First-principles data

TaIr in Pmma, monocrystalline with (100) top facet, current flow along [010], zero surface specularity / PBEsol + a Boltzmann size-effect model (remark: not checked against measurements; its bulk resistivity comes from a calculation that missed its lab check; the lattice has imaginary phonons at 295 K in one or more functionals) / ρ(295 K) of a square wire, w = h = 5 nm 32.9 μΩ-cm / ρ(295 K) of a square wire, w = h = 10 nm 29.1 μΩ-cm / ρ(295 K) of a square wire, w = h = 20 nm 27.1 μΩ-cm